First-principles data

wurtzite ZnO (P63mc), Sr on Zn's site, neutral, 1e20 defects/cm³, averaged over directions | PBEsol (partly with r2SCAN force constants) + T-matrix and Boltzmann transport (remark: the same calculation in r2SCAN missed its lab check) | decrease in the lattice contribution to the thermal conductivity at 300 K: 37 % | additional thermal resistivity at 300 K: 13 m K/kW
diamond cubic Si (Fd-3m), interstitial Al, charge +2, 1 unpaired electron, no free-carrier scattering, 1e20 defects/cm³ | HSE06 (partly with r2SCAN force constants) + T-matrix and Boltzmann transport (remark: the same calculation in r2SCAN missed its lab check on dopants that give free carriers; leaves out scattering by the defect's spin or reorientation) | decrease in the lattice contribution to the thermal conductivity at 300 K: 34 % | additional thermal resistivity at 300 K: 2.9 m K/kW
indium nitride, point defect Hf_In, charge +1, no free-carrier scattering, 1e20 defects/cm³, averaged over directions | r2SCAN + T-matrix and Boltzmann transport (remark: this method missed its lab check on dopants that give free carriers; the defect's scattering is probably a little low) | decrease in the lattice contribution to the thermal conductivity at 300 K: 21 % | additional thermal resistivity at 300 K: 2.2 m K/kW
gallium nitride, point defect La_Ga, charge +1, 1 unpaired electron, no free-carrier scattering, 1e20 defects/cm³, averaged over directions | PBEsol (partly with r2SCAN force constants) + T-matrix and Boltzmann transport (remark: the same calculation in r2SCAN missed its lab check on dopants that give free carriers; the defect's scattering is probably a little low; leaves out scattering by the defect's spin or reorientation; rough, as its electronic state depends on the k-points; sensitive to a small gap between the defect's levels) | decrease in the lattice contribution to the thermal conductivity at 300 K: 68 % | additional thermal resistivity at 300 K: 9.5 m K/kW